Computed values

At the r2SCAN level, orthorhombic Al₄NiEu (Cmcm, #63) shows a shear modulus G of 65.3 GPa and an elastic modulus of 155 GPa.
According to r2SCAN+rVV10, monoclinic rubidium molybdate has a shear modulus G of 10 GPa and an elastic modulus of 28 GPa.
According to r2SCAN, orthorhombic Ti₂PaO₂ (Cmmm, #65) has a shear modulus G of 115 GPa and an elastic modulus of 288 GPa.
At the r2SCAN level, tetragonal Zn₄Cu₂PtRh (I4/mmm, #139) shows a shear modulus G of 49 GPa.
At the r2SCAN+rVV10 level, CsAg3Tl2P2 (R-3m) shows a shear modulus G of 6 GPa and an elastic modulus of 16 GPa.
According to r2SCAN, tetragonal Al₄BaKSi₄ (P4/mmm, #123) has a shear modulus G of 17 GPa and an elastic modulus of 43 GPa.
According to r2SCAN, ScWOs2B2 (P-62m) has a shear modulus G of 196.3 GPa and an elastic modulus of 484 GPa.
According to r2SCAN, tetragonal NiTa₂H (I4/mcm, #140) has a shear modulus G of 111 GPa and an elastic modulus of 288 GPa.